Simulation summary

## AlCo6Hf5 (Immm, No. 71)
DFT-r2SCAN results
Bader partial charge averaged over Hf sites: 1.41 e
Bader partial charge averaged over Co sites: -1.34 e
Bader partial charge averaged over Al sites: 0.98 e

## Al2BaCu (R3m, No. 160)
DFT-r2SCAN results
CIELAB lightness L*: 75
CIE a*: -5
CIELAB b*: 4
CIE 1976 a,b chroma: 7

## Ba3O9Ti2Y (P-3m1, No. 164)
DFT-r2SCAN results
main component Vzz of the EFG tensor at Y: -2.94 ×10²¹ V/m²
electric field gradient asymmetry η at the yttrium nucleus: 0.00
main component Vzz of the EFG tensor at Ti: 0.66 ×10²¹ V/m²
electric field gradient asymmetry η at the titanium nucleus: 0.00
modulus of the titanium nuclear quadrupole coupling e²Qq/h: 3.94 MHz
Ti NQR frequency ν_NQR (highest line): 0.844 MHz

## Ba4Ge2MgN6 (Fddd, No. 70)
DFT-r2SCAN results
electron effective mass: 0.53 m_0